First-principles data

With harmonic transition-state theory on r²SCAN+rVV10//rev-vdW-DF2, we obtain for the reaction (CH3)3CNH2* + O* → (CH3)3CNH* + OH* on the Mo(110) surface (remark: the same calculation in rev-vdW-DF2 missed its lab check on barriers) a log₁₀(k_−1/s⁻¹), reverse step, per site with θ = 1 for each reacting adsorbate, T = 300 °C of 7.1.

With B3LYP-D4/C-PCM, we obtain for intermediate IM2 in the attack of HF on SiF3-GeH3 (a molecular model of SiGe) leading to Si–Ge cleavage in water (3 further explicit waters, etchant at 1 mol/L, associative path; at this point: with the bond broken and a new group on the center) a distance between the central Si and the leaving Ge of 3.865 angstrom.

Calculations on Ca-doped polar orthorhombic ZrO2 (Pca2₁) with Ca on 3.12% of cation sites and charge-compensating vacancies on 1.56% of O sites ((111) film at -1% biaxial strain, one quasi-random Zr31CaO63 cell, single domain, axis 1 the long one and 3 along the polarization as counted from fluorite) with LDA (remark: not checked against measurements) yield an elastic stiffness constant C11 of 404 GPa, an elastic stiffness constant C22 of 385 GPa, an elastic stiffness constant C33 of 369 GPa, an elastic stiffness constant C23 of 134 GPa, an elastic stiffness constant C13 of 140 GPa and an elastic stiffness constant C12 of 175 GPa.

With r²SCAN+rVV10, we obtain for a free-standing (110) film of 12 cation layers cut from monoclinic (P21/c) Hf0.5Zr0.5O2 (Hf and Zr in alternate planes, bare) (remark: not checked against measurements) an effective coordination number (ECN) in cation layer 7, counting from the face with higher E_vac of 6.7, an effective coordination number (ECN) in cation layer 8, counting from the face with higher E_vac of 6.7, an effective coordination number (ECN) in cation layer 9, counting from the face with higher E_vac of 6.7, an effective coordination number (ECN) in cation layer 10, counting from the face with higher E_vac of 6.7, an effective coordination number (ECN) in cation layer 11, counting from the face with higher E_vac of 6.5 and an effective coordination number (ECN) in cation layer 12, counting from the face with higher E_vac of 5.3.

Calculations on oxygen-site carbon in monoclinic gallium oxide (charge +1, spin 1/2, on the O site with 3 Ga at a mean 1.87 Å, about Cs symmetry, nucleus: C with 1 O at 1.45 Å and 3 Ga at 1.97 to 2.27 Å, part of the defect and with the most spin) with r²SCAN on HSE06 geometries (remark: this charge is never the stable one) yield a net spin within the atom's Voronoi cell of 0.599 electrons.

Calculations on silicon-site nickel in zincblende Ge0.5Si0.5 (ordered model, neutral, 1e20 defects/cm³) with PBEsol (partly with r²SCAN force constants) + T-matrix and Boltzmann transport (remark: the same calculation in r2SCAN missed its lab check; rough, as its electronic state depends on the k-points; the real, disordered material conducts heat much less well; the force constants are rough; sensitive to a small gap between the defect's levels) yield a phonon thermal conductivity at room temperature with the defect's mass mismatch but unchanged force constants of 91.1 W/m-K and a lattice thermal conductivity κL at room temperature including only the force-constant perturbation of the defect of 23.8 W/m-K.

Calculations on Nd-doped polar orthorhombic ZrO2 (Pca2₁) with Nd on 6.25% of cation sites and charge-compensating vacancies on 1.56% of O sites ((111) film at 0% biaxial strain, one quasi-random Zr30Nd2O63 cell) with PBEsol (remark: not checked against measurements) yield an orientationally averaged static dielectric constant, clamped cell of 27.2, a κ along the surface normal of the film (static, fixed strain) of 27.2, a mean optical dielectric constant of 5.45, a static relative permittivity εr along the long axis a at constant strain of 22.9, a low-frequency dielectric constant along [010], clamped cell of 29.1 and a low-frequency dielectric constant along [001], the polar axis, at constant strain of 29.7.

Calculations on the product complex in the Cu(SiCl3) + SiCl4 silylation channel of the gas-phase CuCl + Si2Cl6 reaction (singlet) with PBE0-D3(BJ)//ωB97X-D3(BJ) (remark: not checked against measurements) yield a H(298 K) − ΣH(free reactants, 298 K) of -91.5 kJ mol⁻¹.

Calculations on an In atom (bonded to 6 O; 3.92 Å from the defect) at an O vacancy holding two H (charge +2; as one H on metal and a hydroxyl; the missing O was bonded to 1 In and 2 Ga; nearest metals Ga at 1.9 Å, Ga at 2.1 Å, In at 2.3 Å, Zn at 2.9 Å and Zn at 3.1 Å) in InGaZnO4 in the amorphous phase with LAK on r²SCAN geometries (remark: such values missed their lab check, which had only other elements; a learned potential made the glass; includes a lasting rearrangement of the glass; the sign means little, as η is near 1) yield a ¹¹⁵In quadrupolar coupling constant C_Q of -118 MHz.

With CCSD(T)//ωB97X-D3(BJ), we obtain for gaseous As(NMe2)2 (name: bis(dimethylamido)arsenic) (remark: not checked against measurements) a first vertical ionization energy of 6.32 eV, an adiabatic ionization energy of 5.77 eV, a vertical electron affinity (VEA) of 0.39 eV, an adiabatic electron affinity Eea of 0.91 eV and a vertical detachment energy of the anion of 1.24 eV.

Calculations on a silver interstitial in ditantalum nitride (space group P-31m) with r2SCAN (remark: not checked against measurements) yield an Ag defect formation energy (reference: elemental bulk Ag) of 7.93 eV.

Calculations on an O atom (neighbours Zn at 1.94 Å (which has 4 O), In at 2.07 Å (5 O), In at 2.11 Å (5 O); 2.54 Å from the defect) at interstitial H (charge -1; as H on metal; nearest metals Ga at 1.6 Å, In at 2.2 Å, Zn at 2.5 Å, In at 3.4 Å and Ga at 3.5 Å) in amorphous In-Ga-Zn oxide (In:Ga:Zn = 1:1:4) with HSE06 on r²SCAN geometries (remark: such values missed their lab check; a learned potential made the glass; usually not the lowest form at this charge; includes a lasting rearrangement of the glass) yield a ¹⁷O NMR quadrupolar coupling parameter C_Q of 4.09 MHz and an EFG asymmetry parameter η of 0.55.

Calculations on the gas-phase dissociative electron attachment e⁻ + NHtBu → (CH3)2CNH + CH3⁻ (parent molecule: tert-butylaminyl radical) with r²SCAN-D4//ωB97X-D3(BJ) (remark: not checked against measurements) yield a minimum energy thermochemically required for the reaction at 0 K of 0.70 eV.

With transition-state theory on ωB97M-V//PBE0-D3(BJ), we obtain for the gas-phase reaction ZrCp2Me2 + NH3 → ZrCp2Me(NH2) + CH4 (remark: not checked against measurements; the barrier from the reactants' complex may be much higher) a log10(k_obs/s⁻¹) under pseudo-first-order conditions, 100 Pa co-reactant, 200 °C of -6.5, a log10(k_obs/s⁻¹) under pseudo-first-order conditions, 100 Pa co-reactant, 300 °C of -5.0 and a log10(k_obs/s⁻¹) under pseudo-first-order conditions, 100 Pa co-reactant, 400 °C of -4.0.

With scalar-relativistic r²SCAN, we obtain for a two-atom system of uncharged Ge and As in free space (lowest electronic state found, classical scattering by the repulsive part of the potential, As striking Ge at rest, by laboratory energy) (remark: not checked against measurements) a cross-section for nuclear stopping at an energy of 203 eV of 384 eV Å², a cross-section for nuclear stopping at an energy of 609 eV of 726 eV Å², a cross-section for nuclear stopping at an energy of 2032 eV of 1370 eV Å² and a cross-section for nuclear stopping at an energy of 6095 eV of 2110 eV Å².

Calculations on an unsupported (101) nanosheet comprising 8 cationic layers of orthorhombic Pca21-HfO2 (polar axis c, with 3 HCl taken up on each face per 36 Å² cell, faces named by its polarization as cut) with one-shot HSE06 on r²SCAN+rVV10 orbitals and geometries (remark: not checked against measurements; the film left that phase as it relaxed, and what it became depends on the search; sensitive to the arrangement of H; the k-mesh can miss a band edge) yield an ionization potential of the positively poled surface of 8.29 eV, an ionisation energy I of the surface with negative bound charge of 8.58 eV, an electron affinity E_vac − EC on the side with positive bound polarization charge of 2.75 eV, a P− surface electron affinity of 3.04 eV and a calculated electronic band gap (counting any surface states) of 5.54 eV.

With r2SCAN, we obtain for a Ga vacancy with added H near the interface of amorphous SiO2 on amorphous InGaZnO4 (model 2) (2.4 Å into the amorphous InGaZnO4 from interface 1) (remark: one site in one model; a metastable level in HSE06; the glass itself may hold the carrier; the defect moves or rebonds away from this site; includes a wider rearrangement of the stack; the same calculation in HSE06 missed its lab check) a defect level (+2/+1) above EV of a-InGaZnO4 of 0.78 eV and a defect level (+1/0) above EV of a-InGaZnO4 of 0.45 eV.

Calculations on the reaction SiCH3* + H* → CH4* + Si* on Si-terminated TiSi(210) (axes b < c < a) with optB88-vdW//rev-vdW-DF2 (remark: the same calculation in rev-vdW-DF2 missed its lab check; a lower path, on which other bonds change too, may exist) yield an energy barrier measured from the isolated adsorbed reactants of 2.11 eV.

Calculations on AlClI2* on Al/Rh-terminated RhAl(110) with detailed balance with unit sticking on RPBE//rev-vdW-DF2 (remark: the same calculation in rev-vdW-DF2 missed its lab check on binding energies; a pose with a barely broken bond is lower; some starts fell apart, so it may be short-lived) yield a log10 k_des (s⁻¹) at 200 °C of 3.9, a log10 k_des (s⁻¹) at 300 °C of 6.2 and a log10 k_des (s⁻¹) at 400 °C of 7.7.

With r²SCAN on PBEsol geometries, we obtain for randomly distributed substitutional Ir on Al sites in Al3Ir (space group P63/mmc) (6.2 per 100 lattice sites, or 8% of the Al sites) (remark: the perfect host distorts too; many defects may have changed form on relaxing) an approximate percentage of the projected density of states at EF on Al atoms of 17 % and an approximate percentage of the projected density of states at EF on Ir atoms of 82 %.

Calculations on an F atom (in C4F6; bonded to C; F-C 1.34 Å; one of 2 alike) of reacted octafluorocyclobutane (split into C4F6 (on Ta) and 2 × F (on Ta)) on distorted cubic TaN(100) without adsorbates (coverage 0.65 per nm²) with r²SCAN on r²SCAN+rVV10 geometries (remark: the thin slab distorts; the surface is metastable, as it has a lower form; other products may be lower) yield a Bader atomic charge q(F) in the electronic ground state of -0.66 e, a F Bader charge (core-hole state, incl. hole charge) of -0.01 e and a number of electrons gained by the adsorbate on core-hole formation from Bader analysis, which overestimates the charge transfer of 0.74.

With LDA, we obtain for the polar orthorhombic Pca2_1 phase of HfO2 with 12.5% of its cations replaced by Y plane by plane in adjacent planes normal to its a axis and 3.12% of its O sites vacant for charge compensation (stress-free, Hf28Y4O62 cell, uniform polarization reversal with the polar and spacer layers swapping roles) (remark: not checked against measurements) an activation barrier for ferroelectric switching of 60.7 meV per formula unit, an E_reversed − E_initial (dopants fixed in place) of 43.4 meV per formula unit and a half of the polarisation reversal 2P_s along the c-axis of 46.4 μC/cm2.

Calculations on diffusion of interstitial hydrogen in rhodium silicide (space group Pnma) (no tunneling, direction unspecified) with r²SCAN + harmonic transition-state theory (remark: not checked against measurements) yield a diffusion isotope effect DD/DH (T = 100 °C) of 0.99, a diffusion isotope effect DD/DH (T = 400 °C) of 0.76 and a diffusion isotope effect DD/DH (T = 800 °C) of 0.73.

With r²SCAN with HSE06 band edges, we obtain for a hydrogen interstitial in tetragonal barium titanate (space group P4mm) (in the growth that favours it most, with chemical potentials relative to the elements of -0.71 eV for H) (remark: the perfect host is probably unstable at 0 K; a lower state may be missing; not checked against measurements) a formation energy (charge +1, Fermi level at VBM) of -1.41 eV and a midgap formation energy of 0.24 eV.

With r2SCAN, we obtain for nitrogen substituting for oxygen in amorphous indium zinc oxide with In:Zn = 1:1 (charge -1, as a nitride ion, with N bonded to Zn at 1.88 Å, Zn at 1.93 Å, Zn at 1.96 Å, In at 2.13 Å) (remark: a learned potential made the glass; in a larger cell the conduction band may take its electrons) a highest harmonic wavenumber of the defect with the host atoms frozen of 707 cm^-1 and a Bader partial charge on that nitrogen of -1.47 e.

Calculations on F-43m InP containing 7.3×10²⁰ cm⁻³ of Te_P defects (3.7% of P sites) (periodic array of neutral dopants, at the undoped r2SCAN+rVV10 lattice, no spin-orbit coupling) with LAK on r²SCAN geometries (remark: the same calculation in HSE06 missed its lab check) yield a calculated energy gap change due to doping, between the band edges of host character of 0.014 eV.

With r²SCAN on r²SCAN+rVV10 geometries, we obtain for one N2 molecule in amorphous Si28B6P4O75 (BPSG, 3 B : 2 P : 14 Si) (at one cell's lowest site, centred 3.13 Å from the nearest atom of the undisturbed glass, closest contact N to O 2.96 Å) (remark: not checked against measurements; the glass is a bond-switching model) an insertion energy (from the gas phase, negative when bound) of -0.06 eV.

Calculations on the reaction O-Hf(OMe)3* + H2O + H2O → O-Hf(OH)(OMe)2* + MeOH + H2O (co-reactant's ligand exchange; following O-H* + Hf(OMe)4 → O-Hf(OMe)3* + MeOH; the grafted Hf is bonded to one O and one OH of the surface) on α-cristobalite SiO2(101) surface with a single-silanol density of 4.9 nm⁻² (1.63 nm² cell) with RPBE//r²SCAN+rVV10 (remark: not checked against measurements) yield an E_coads of both molecules before reaction, negative = bound of -0.62 eV, a ΔE_rxn from the separated reactants to the separated products of -0.08 eV, a ΔE_rxn from the separated reactants to the adsorbed products, prior to desorption of -0.54 eV and an E(both gaseous products desorbed) − E(both adsorbed) of 0.46 eV.

With HSE06, we obtain for interstitial Fe in wurtzite GaN (space group P63mc) (charge +1, spin 3/2, about C3v symmetry, nucleus: Ga with 4 N at 1.94 to 1.95 Å, 3.83 Å from the atom with the most spin, mean of 3 alike) (remark: the isotropic part lacks core polarization) a gallium-69 contact hyperfine constant of -0.43 MHz and an axial hyperfine coupling constant b of ⁶⁹Ga (with A∥ = a + 2b) of 0.33 MHz.

With HSE06, we obtain for N on O's site in amorphous In-Ga oxide (In:Ga = 1:1) (mean over sites, Fermi level at the conduction band minimum, against ½N2 and ½O2) (remark: a learned potential made the glass; not checked against measurements, and a related check on crystals missed) a ΔEf (charge +1) of 5.30 eV and a ΔEf (charge -1) of 3.83 eV.

With optB88-vdW//rev-vdW-DF2, we obtain for the decomposition of chemisorbed or physisorbed CHOH to surface-bound HCO and H on Co/Si-terminated CoSi2(110) (remark: not checked against measurements) a reaction energy at infinite separation of the adsorbed species of -0.40 eV.

Calculations on CH3CH_ad → CH3C_ad + H_ad on δ-Ni2Si (100) (Ni-terminated, axes b < a < c) with rev-vdW-DF2 yield a C-H separation at the saddle point for the dissociating bond of 1.77 angstrom, a magnitude of the imaginary vibrational wavenumber at the saddle point, slab kept rigid of 555 cm^-1, a q_ads(TS), net Bader charge of -0.86 e and a zero-point energy correction to the forward activation energy of -0.15 eV.